Calculated properties

1. monoclinic HfO2 in P21/c, Nb on Hf's site next to a vacancy of O, charge 0, spin 1/2, on the O site with 4 Hf at a mean 2.20 Å, about C1 symmetry, nucleus: Nb with 6 O at 2.04 to 2.24 Å, part of the defect and with the most spin: r²SCAN on HSE06 geometries Voronoi atomic spin population ρ 0.763 electrons
2. amorphous indium gallium oxide with an atomic In:Ga ratio of 1:5, Ga atom (bonded to 5 O; to 4 O without the defect; 3.16 Å from the defect) at interstitial H (charge -1; as a hydroxyl; nearest metals Ga at 2.2 Å, Ga at 2.4 Å, In at 2.7 Å, In at 3.0 Å and Ga at 3.2 Å): LAK on r²SCAN geometries (remark: such values missed their lab check; a learned potential made the glass; metals trap two of the electrons, and in HSE06 such forms are almost never as stable as charge +1; includes a lasting rearrangement of the glass) ⁷¹Ga quadrupole coupling C_Q (eQV_zz/h) 17.0 MHz
3. the reaction AlCpCl2* → AlCpCl* + Cl* on Al/Ru-terminated RuAl(110): r²SCAN+rVV10//rev-vdW-DF2 (remark: this method puts whole depositions too far uphill; an adsorbate's ring lies on the surface, and has nearly left its metal; the slab's lower magnetic state isn't used) ΔE_r (each adsorbed species calculated separately) 0.37 eV
4. amorphous SiO₂ with 4.1 OH/nm², band of the rock of CH3 bonded to Si (mixed with the symmetric Si-O stretch of O bonded to two Si; the highest in wavenumber of 3 such; 2 modes per cell) at the reacting site after the step O-H* + O-SiMe2(NMe2)* → (O)2SiMe2* + HNMe2 (earlier: SiMe2(NMe2)2 binds at O-H and loses NMe2 as HNMe2), 1.5 nm² cell: r²SCAN+rVV10 (remark: not checked against measurements; one small patch, and a learned potential made the glass; the product may have lower forms) per-cell infrared absorption intensity for light polarized normal to the surface 14 km/mol
5. indium substituting for hafnium near the interface of amorphous HfO₂ on amorphous InGaZn₄O₇, 6.0 Å into the amorphous HfO2 from interface 2, at a site bonded to 6 O: hybrid DFT (HSE06) (remark: one site in one model; this method missed its lab check) Fermi-contact term A_iso for O-17, atom of highest spin density, q = 0 -52.5 MHz
6. self-supported h-BN sheet one atomic layer thick, one impact of a neutral 50 eV Ar atom, incident at 30° from the normal, on a line that passes 1.01 Å from N at the top and 0.24 Å from B at the top, slab at 0 K: RPBE on r²SCAN geometries (remark: not checked against measurements; one trajectory, not a mean) net energy change of the relaxed slab plus any departed species at rest, relative to the pristine slab and the free projectile 15.49 eV
7. gaseous Zn(MeCp)2, name: bis(methylcyclopentadienyl)zinc: binary-encounter-Bethe (BEB) theory on G0W0 levels//ωB97X-D3(BJ) (remark: not checked against measurements) rate coefficient for ionization by electron impact (Maxwell–Boltzmann distribution, k_BT_e = 2 eV) 1.6e-15 m³/s, rate coefficient for ionization by electron impact (Maxwell–Boltzmann distribution, k_BT_e = 3 eV) 9.8e-15 m³/s, rate coefficient for ionization by electron impact (Maxwell–Boltzmann distribution, k_BT_e = 5 eV) 5.2e-14 m³/s, rate coefficient for ionization by electron impact (Maxwell–Boltzmann distribution, k_BT_e = 10 eV) 2.4e-13 m³/s
8. a single Pt adatom on bare RuO2(110), unreacted with the surface: r²SCAN+rVV10 (remark: this method missed its lab check; the slab's magnetism may be an artefact) energy released on adsorbing a free atom from vacuum (positive if exothermic) 3.46 eV
9. hexagonal lanthanum oxide, Cr(La), charge 0, spin 3/2, about Cs symmetry, nucleus: Cr with 4 O at 1.86 to 1.94 Å, part of the defect and with the most spin: hybrid DFT (HSE06) (remark: transition-metal guests' couplings missed their lab check; the orbital term is left out, and may be large) ⁵³Cr principal hyperfine coupling constant (smallest in magnitude) 26.7 MHz, ⁵³Cr principal hyperfine coupling constant (intermediate in magnitude) 27.4 MHz, ⁵³Cr hyperfine tensor eigenvalue with the largest absolute value 30.3 MHz, core spin-polarisation contribution to the ⁵³Cr Fermi contact term 52.0 MHz
10. CaO in Fm-3m, in tension along [110], other stresses relaxed: RPBE σ_true (tension, ε = 15%) 16.0 GPa
11. initially bare Al(111), then modified (added H: 3.6 per nm²), recoil ejection of AlH from the surface, kick along the outward normal to the group AlH as a whole, which has 6 Al-Al bonds to the surface and whose Al lies 1.61 Å below the highest atom, 0.83 nm² cell at 0 K, one trajectory after a recoil of 3.645 eV: r²SCAN molecular dynamics outward z-displacement of AlH at time 114.55 fs 3.51 Å
12. H interstitial near where SiO₂ meets the (11̄00) face of GaN, 1.3 Å into the GaN from interface 2, bonded to 1 N at charge +1, bonded to 3 Ga at charge -1: TASK (remark: one site in one model; the H stays a proton, with its electrons on the stack's own atoms; its depth differs with its charge; the same calculation in HSE06 missed its lab check) disproportionation energy U_eff for 2 D^q → D^(q+1) + D^(q−1), q = 0 -0.25 eV
13. amorphous gallium zinc oxide with an atomic Ga:Zn ratio of 1:1, Zn atom (bonded to 4 O; to 3 O without the defect; 2.95 Å from the defect) at an O vacancy holding one H (charge +1; as H on metal; the missing O was bonded to 2 Ga and 1 Zn; nearest metals Ga at 1.8 Å, Ga at 2.7 Å, Zn at 3.0 Å, Zn at 3.5 Å and Ga at 3.6 Å): LAK on r²SCAN geometries (remark: such values missed their lab check; a learned potential made the glass) ⁶⁷Zn C_Q -28.3 MHz
14. reaction of HfHCl₃ with H₂ to form HfH₂Cl₂ and HCl in the gas phase: r²SCAN-D4//ωB97X-D3(BJ) (remark: the same calculation in ωB97M-V missed its lab check on transition metals' reaction enthalpies) reaction enthalpy ΔH_r (298 K) 209.2 kJ/mol
15. gaseous CrO2H(NMe2), name: (dimethylamido)hydridodioxochromium: ωB97M-V//ωB97X-D3(BJ) (remark: not checked against measurements; the double hybrid and the other functionals disagree; spin-contaminated) E(neutral) − E(anion) at the anion's equilibrium geometry 3.09 eV
16. Ni2Al3 in P-3m1, P trapped at a vacancy of Ni, P next to 8 Al and 3 Ni: DFT (r2SCAN) P LVM energy (lowest of 3 modes, fixed host) 26 meV, P vibrational energy ħω (middle of three modes, frozen host lattice) 26 meV, highest of the three localised-mode energies of phosphorus (frozen host) 29 meV